[r²SCAN] TiPt12Ga3 (P4/mmm): states at Fermi level with spin-orbit coupling = 0.54 per eV per atom
[r²SCAN] monoclinic Pd₈As₂Te (C2/m): states at Fermi level with spin-orbit coupling = 0.39 per eV per atom
[r²SCAN] LaRu2Sb2 (I4/mmm): states at Fermi level with spin-orbit coupling = 0.44 per eV per atom
[r²SCAN] tetragonal Ta₂Ni₃ (P4/nmm): states at Fermi level with spin-orbit coupling = 0.43 per eV per atom, cohesive energy with spin-orbit coupling = 6.04 eV/atom
[r²SCAN] cubic TiTaCr₄ (F4̄3m): states at Fermi level with spin-orbit coupling = 0.54 per eV per atom, cohesive energy with spin-orbit coupling = 4.31 eV/atom
[r²SCAN] ScZr2Pt2 (P4/mbm): states at Fermi level with spin-orbit coupling = 0.78 per eV per atom, cohesive energy with spin-orbit coupling = 6.08 eV/atom
[r²SCAN] cubic PtAu₇ (Fm3̄m): states at Fermi level with spin-orbit coupling = 0.29 per eV per atom
[r²SCAN] Sr2PdPt3As4 (P-4m2): states at Fermi level with spin-orbit coupling = 0.57 per eV per atom
[r²SCAN] monoclinic Ag₂Au₃Sn₂ (C2/m): states at Fermi level with spin-orbit coupling = 0.33 per eV per atom
[r²SCAN] CaIr3Ga4 (P4/mmm): states at Fermi level with spin-orbit coupling = 0.45 per eV per atom
[r²SCAN] orthorhombic Ba₂Pt₂Au (Immm): states at Fermi level with spin-orbit coupling = 0.38 per eV per atom
[r²SCAN] Y12Cu5Sn (Immm): states at Fermi level with spin-orbit coupling = 0.72 per eV per atom
[r²SCAN] V5WMn4 (P4/mmm): states at Fermi level with spin-orbit coupling = 0.45 per eV per atom, cohesive energy with spin-orbit coupling = 4.54 eV/atom
[r2SCAN+rVV10] orthorhombic Ba₂AuNpS₅ (Cmc2₁): states at Fermi level with spin-orbit coupling = 0.41 per eV per atom
[r²SCAN] Heusler LiNi₂Sn: states at Fermi level with spin-orbit coupling = 0.57 per eV per atom
[r²SCAN] monoclinic Sc₆IrGa₃ (P2₁/m): states at Fermi level with spin-orbit coupling = 0.50 per eV per atom
[r²SCAN] orthorhombic La₂NiSn₆ (Amm2): states at Fermi level with spin-orbit coupling = 0.29 per eV per atom
[r²SCAN] tetragonal ordered Ta₀.₆₂₅Nb₀.₃₇₅ (P4/mmm): states at Fermi level with spin-orbit coupling = 1.33 per eV per atom, cohesive energy with spin-orbit coupling = 7.08 eV/atom
[r²SCAN] rhombohedral Ba₆Pd₂AgAu (R3): states at Fermi level with spin-orbit coupling = 0.49 per eV per atom
[r²SCAN] cubic Fe₄BiSb₁₂ (Im3̄): states at Fermi level with spin-orbit coupling = 0.32 per eV per atom
[r²SCAN] cubic TiPdAuAl (F4̄3m): states at Fermi level with spin-orbit coupling = 0.56 per eV per atom
[r²SCAN] ScPd14Te (P4/mmm): states at Fermi level with spin-orbit coupling = 0.91 per eV per atom
[r²SCAN] Y2PtZn2 (C2/m): states at Fermi level with spin-orbit coupling = 0.69 per eV per atom, cohesive energy with spin-orbit coupling = 3.99 eV/atom
[r2SCAN+rVV10] monoclinic MnPd₃Te₈ (C2/m): states at Fermi level with spin-orbit coupling = 0.49 per eV per atom